crystal & symmetry & system & functional & remark & result \\
\hline
Cd$_2$SiS$_4$ & I-42m, No. 121 & +3% strain applied along the [100] axis & PET-OMat-S (machine-learned potential) & - & mean atomic volume 26 Å3/atom \\
MgScRhSn & F-43m & - & PET-OMAD-S (machine-learned potential) & - & mean atomic volume 18 Å3/atom \\
CsRbC2N2 & Pmm2 & - & r2SCAN meta-GGA & doubtful: the cell and its end members may not have kept one structure & mixing energy relative to RbCN and CsCN in the Pmmn structure 9.947 meV atom⁻¹ \\
Ag$_4$Si & Cmmm, No. 65 & - & DFT (PBEsol) & - & softest optical mode frequency at q = 0 (negative if unstable) 77.04 1/cm; electron-phonon interaction constant lambda 0.412; mean free path of electrons at 300 K 11.13 nm \\
RbLiMg3O4 & Cm & - & LAK & - & calculated direct band gap 4.403 eV \\
Al$_6$WO$_{12}$ & R-3, No. 148 & - & MS1 & - & calculated direct band gap 3.442 eV \\
Cs3Rb2CuSb2 & R-3m & +3% shear strain between [0001] and [11-20] & r2SCAN meta-GGA & without LO-TO splitting & highest optical phonon frequency at Γ 231 1/cm \\
Au$_3$LiZn$_2$ & P4/mmm, No. 123 & - & r2SCAN meta-GGA & - & mean atomic volume 15 Å3/atom \\
Li$_4$AgAu$_3$Se$_4$ & C2/m, No. 12 & - & DFT (PBEsol) & - & calculated direct band gap 1.762 eV \\
Nb$_3$RuCN$_2$ & Immm, No. 71 & - & DFT (PBEsol) & - & mean atomic volume 11 Å3/atom \\
delta-WN & P-6m2 & +2.25% shear strain between [0001] and [1-100] & PET-OMat-S (machine-learned potential) & - & strain energy per atom 1.073 meV atom⁻¹; σ$_{shear}$ 1.729 GPa \\
Ta$_3$Ru & Cmcm, No. 63 & - & mBEEF & - & density of states N(E) averaged over approximately E$_F$ ± 0.2 eV 0.474 states/eV per atom \\
CsGaAsH & P3m1, No. 156 & - & PET-OMAD-S (machine-learned potential) & without LO-TO splitting & highest optical phonon frequency at Γ 1603 1/cm \\
Sr4ZrPb3O12 & P-1 & - & r2SCAN meta-GGA & - & longest Sr–X distance (X = first-shell neighbor) 2.965 Å \\
Hg$_2$ZnSe$_2$Te & I-4m2, No. 119 & - & DFT (PBEsol) & - & shear modulus (VRH average) 15.88 GPa; Young's modulus E in the Hill approximation 43.18 GPa; single-crystal elastic constant C11 78.74 GPa; single-crystal elastic constant C12 31.46 GPa; single-crystal elastic constant C13 44.68 GPa; single-crystal elastic constant C33 63.52 GPa \\
LaLiBi$_2$ & P4/nmm, No. 129 & at the lattice parameters of LaPdBi$_2$ & HSE06 hybrid DFT & - & calculated bandgap 0.0 eV \\
Ba3Zn3AsP2H3 & R3 & - & SG4 & - & m$_h$* (harmonic average over directions) 1.488 m0 \\
ordered AgGe$_{0.5}$Sn$_{0.5}$ & P4/mmm, No. 123 & - & HSE06 hybrid DFT & - & calculated bandgap 0.0 eV \\
LaAg$_4$Si$_2$ & I4/mmm, No. 139 & - & r2SCAN meta-GGA & - & calculated bandgap 0.0 eV \\
AgS$_2$ & Cc, No. 9 & - & PET-OMat-S (machine-learned potential) & - & ΔH$_f$ 0.0 eV atom⁻¹ \\
VIn$_3$O$_4$Cl$_4$ & Fmm2, No. 42 & - & r²SCAN+D3(BJ)-ATM & doubtful & conduction-band effective mass 5.67 m0 \\
PtSiS & Pca2$_1$, No. 29 & - & PET-MAD-S 1.6 (machine-learned potential) & - & mean atomic volume 16 Å3/atom \\
monoclinic BeMg3SeTeS2 & Cm, No. 8 & uniaxial strain ∥ [010]: +1.6% & r2SCAN meta-GGA & - & calculated direct band gap 3.211 eV \\
Al$_2$In$_2$PAsSb$_2$ & Fmm2, No. 42 & uniaxial ε_[100] = +2%, ε$_⊥$ = 0 & HSE06 hybrid DFT & - & average nearest-neighbor distance 2.555 Å; shortest P–X distance (X in the first shell) 2.460 Å; longest P–X distance (X = first-shell neighbor) 2.596 Å \\